TASK run on N on O's site near the interface of Al2O3 on Al0.25Ga0.75N(0001), 0.7 Å into the amorphous Al2O3 from interface 1, the Ga face, (0001), of Al0.25Ga0.75N against Al2O3, at a site bonded to 2 Al + 1 Ga (remark: one site in one model; shallow levels aren't counted) finished: stable charge with the Fermi level at the VBM of Al0.25Ga0.75N = 1 e, stable charge with the Fermi level at the CBM of Al0.25Ga0.75N = -1 e
HSE run on a Ga dangling bond (backed by three N) with added OH near the interface of SiO2 on the polar faces of Al0.25Ga0.75N, 0.6 Å into the Al0.25Ga0.75N from interface 1, the metal face, (0001), of Al0.25Ga0.75N against SiO2 (remark: one site in one model; shallow levels aren't counted; a lower structure may be missing; the passivant also bonds to other atoms) finished: stable charge with the Fermi level at the VBM of Al0.25Ga0.75N = 2 e, stable charge with the Fermi level at the CBM of Al0.25Ga0.75N = 0.00 e
HISS run on an Al dangling bond (backed by three N) with Ge in place of the Al near the interface of Si3N4 on the polar faces of Al0.25Ga0.75N, 0.7 Å into the Al0.25Ga0.75N from interface 1, the metal face, (0001), of Al0.25Ga0.75N against Si3N4 (remark: one site in one model; shallow levels aren't counted; the defect moves or rebonds away from this site) finished: stable charge with the Fermi level at the VBM of Al0.25Ga0.75N = 2 e, stable charge with the Fermi level at the CBM of Al0.25Ga0.75N = 0.00 e